Computed values

formula, space group, observed, theory, remark, result
Zr2AuCd, P4mm, -, rSCAN, doubtful: it includes the strain energy of another functional's geometry, enthalpy of formation -0.35 eV atom⁻¹
SrClI, No. 156, SrClI (phase not stated): density = 4.1 g/cm³ (Eu2+-doped), r2SCAN+rVV10, -, theoretical density 3.716 g cm⁻³; average nearest-neighbor distance 3.031 Å; a 4.604 Å; cell length c 6.086 Å; Sr-site bond length averaged over the 6 nearest neighbours 3.097 Å